{"formula": "gas-phase ion-pair formation e⁻ + dmbd → CH3CCH2⁺ + CH3CCH2⁻ + e⁻", "case": "parent molecule: 2,3-dimethyl-1,3-butadiene", "xc": "ωB97M-V//ωB97X-D3(BJ)", "remark": "not checked against measurements", "thermochemical threshold at 0 K [eV]": 11.31}
{"formula": "formation of the FeF(CO)⁺/F⁻ ion pair in electron collisions with free FeF₂(CO) molecules", "xc": "CCSD(T)//ωB97X-D3(BJ)", "remark": "not checked against measurements", "thermochemical threshold at 0 K [eV]": 9.55}